DFT results

clean W(110), surface W atom (bonded to 10 W, and to Ru of the adsorbate; 0.1 Å above the adsorbate-free surface's top heavy atom) beside the adsorbed product of the step Ru(dmbd)(CO)3 → Ru(dmbd)(CO)2* + CO* (dmbd = 2,3-dimethylbutadiene), adsorbed at a surface density of 0.88 × 10¹⁴ per cm²
functional: r2SCAN ΔSCF on r2SCAN+rVV10 geometries
remark: its lab check passed, but had no case like this; the product may have lower forms
core-level W 4f7/2 binding energy (from the Fermi level, calibrated to one measured line): 31.43 eV
core-level W 4f7/2 binding-energy shift (relative to the substrate's own line): 0.04 eV
initial-state part of the W 4f7/2 shift (relative to the substrate's own line): 0.16 eV
final-state (screening) part of the W 4f7/2 shift (relative to the substrate's own line): -0.12 eV